Hf5 Pd3 in P4/mmm, No. 123; r2SCAN+SOC (remark: doubtful: it includes the strain energy of another functional's geometry); formation energy: -0.53 eV per atom
C2 Hf1 N2 Ti2 Zr1 in C2/m, No. 12; PET-OMat-S (machine-learned potential); formation energy: -1.33 eV per atom
rubidium ozonide in P21/c, No. 14; SevenNet-0 (machine-learned potential); formation energy: -0.67 eV per atom
Ag8 Cd1 Sc10 Tl1 in I4/mmm, No. 139; PET-MAD-S 1.6 (machine-learned potential); formation energy: -0.29 eV per atom
Cs1 F5 Pb2 in I4/mmm, No. 139; r2SCAN meta-GGA; formation energy: -2.64 eV per atom
Co1 Mn1 Se2 in P-4m2, No. 115, 2D slab, 1 layer; r2SCAN+rVV10 (remark: doubtful: it includes the strain energy of another functional's geometry); formation energy: -0.24 eV per atom
Hg1 S3 Se1 Zn3 in R3m, No. 160; DFT (PBEsol); formation energy: -0.62 eV per atom
Ga1 Ni1 Pt1 Rh1 in F-43m, No. 216; HSE06 hybrid DFT (remark: doubtful: it includes the strain energy of another functional's geometry); formation energy: -0.56 eV per atom
Bi2 O6 Sr1 Ti1 in R3, No. 146; r2SCAN+D3(BJ); formation energy: -2.28 eV per atom
In1 La4 Mg1 Pt4 in P4/m, No. 83; DFT (PBEsol); formation energy: -0.98 eV per atom
Ca2 Ga3 Ir4 Zn1 in P-4m2, No. 115; MACE-MPA-0 (machine-learned potential); formation energy: -0.52 eV per atom
IrCo2Ga in F-43m; MACE-MPA-0 (machine-learned potential); formation energy: -0.11 eV per atom
Hf2 Mg3 Pd6 Ti1 in Cmmm, No. 65; MACE-MPA-0 (machine-learned potential); formation energy: -0.69 eV per atom
Ge1 Hf1 Te1 in P4/nmm, No. 129; DFT (PBEsol); formation energy: -0.74 eV per atom
Ba1 Cu6 O8 Sr1 in Immm, No. 71; DFT (PBEsol) (remark: doubtful); formation energy: -1.14 eV per atom
AlGaPSb in Pm; DFT (PBEsol); formation energy: -0.23 eV per atom
Au1 Cu6 Sn1 in P-6m2, No. 187; r2SCAN meta-GGA; formation energy: 0.00 eV per atom
SnSi3CGe3 in Pmm2; r2SCAN meta-GGA; formation energy: 0.26 eV per atom
Ag4 As3 K4 P1 Rb4 in Cm, No. 8; HSE06 hybrid DFT; formation energy: -0.41 eV per atom
CuAgCd4Ga2Se8 in Pm; TM (remark: doubtful: it includes the strain energy of another functional's geometry); formation energy: -0.43 eV per atom
Bi5 S3 Sb1 Te6 in Cm, No. 8, 2D slab, 1 layer; DFT-LDA; formation energy: -0.17 eV per atom
In1 N6 Sc2 Y3 in Cmmm, No. 65; r2SCAN meta-GGA; formation energy: -1.63 eV per atom
CuCdHgAlSe4 in I-4; r2SCAN meta-GGA; formation energy: -0.63 eV per atom
In1 N1 O1 Zn1 in Pca21, No. 29; SOGGA (remark: doubtful: it includes the strain energy of another functional's geometry); formation energy: -0.69 eV per atom